{"compound": "tetragonal Cd1 S2 Zn1", "space_group": "P-4m2", "method": "PBEsol+D3(BJ)", "Debye temperature Θ_D from the average sound velocity [K]": 249.4}